First-principles data

When the etch step (*O)2SiCl2 + HF(g) → (*O)SiCl2F + *OH (HF breaking the Si-O back bond) on α-quartz SiO2(0001) with 9.7 geminal silanols per nm² (1.44 nm² cell) is calculated with r2SCAN+rVV10 (remark: charges from the smooth valence density), the total Bader charge of the gas-derived atoms at the transition state is -0.12 e and the sum of the Bader charges of the atoms from the gas phase (products adsorbed) is -0.18 e.
When a regular O atom near the interface of amorphous HfO2 on amorphous In2O3 (3.0 Å into the amorphous HfO2 from interface 2, total charge +1, reaction: O-H → H on another O, sought towards the channel's middle) is calculated with r2SCAN + transition-state theory with a kT/h prefactor (remark: one path at one site in one model; not checked against measurements), the decadic logarithm of the forward rate constant in 1/s, corrected for zero-point energy, at 125 °C is 9.2, the decadic logarithm of the forward rate constant in 1/s, corrected for zero-point energy, at 400 °C is 10.9, the log10(k_reverse [s⁻¹]) at 125 °C, incl. ZPE is 10.6 and the log10(k_reverse [s⁻¹]) at 400 °C, incl. ZPE is 11.8.
We ran r2SCAN on polar o-HfO2 with 18.8% of the cations replaced by Er and 4.69% of the O sites left vacant as compensation (zero external stress, random alloy modelled by one Hf26Er6O61 SQS) (remark: the polar phase is strongly distorted; linear only in small fields) and found that its ε_r^S (static, mean) is 24.8, its static dielectric constant along the long a axis at fixed strain is 21.0, its static relative permittivity ε_r along the b axis at constant strain is 24.3 and its clamped static relative permittivity along the polar axis c is 29.1.
When the reaction Ir(C2H4)2(acac)* → Ir(C2H4)(acac)* + C2H4* on Ir(111) (acac: acetylacetonate) is calculated with optB88-vdW//rev-vdW-DF2 (remark: this method puts whole depositions too far uphill), the reaction energy relative to isolated adsorbed species, without coadsorbate interactions is -0.67 eV.
We ran PBE0-D3(BJ) on the gas-phase reaction Ir(Me-amd)(cod) + NH3 → Ir(NH2)(cod) + HMe-amd (Me-amd: N,N'-dimethylacetamidinato, cod: 1,5-cyclooctadiene) (remark: not checked against measurements; a species has a lower, rearranged form) and found that its ΔrH(298 K) is 150.6 kJ mol⁻¹ and its ΔS(298 K, 1 bar) for the reaction is 42 J/(mol K).
When a free-standing (100) nanofilm (thickness 0.64 nm) of TiN (Fm-3m) (3 atomic layers thick, top surface covered by an ordered hydrogen overlayer at 5.6 atoms nm⁻²) is calculated with PBEsol on rescaled r2SCAN geometries, the electronic density of states D(E_F) per atom of the conducting material is 0.328 states/(eV atom).
We ran rev-vdW-DF2 on the reaction Ta(HI)NI3* → TaNI3* + HI* on N-terminated ε-TaN(10-11) (remark: this method missed its lab check; the path may rise further; only an estimate, as no saddle converged) and found that its forward activation barrier from the adsorbed reactant is 0.00 eV.
We ran ωB97M-V//r2SCAN+rVV10 on Sn(NMe2)4 adsorbed on bare AlN(10-10) (coverage 0.59 per nm², intact) (remark: not checked against measurements; at best metastable, as a reacted form is lower in r2SCAN+rVV10) and found that its adsorbate binding energy E_b (more negative = stronger binding) is -5.52 eV.